First-principles data

## ZrPdTe4 (P-3m1)
PBEsol results
bulk modulus: 43 GPa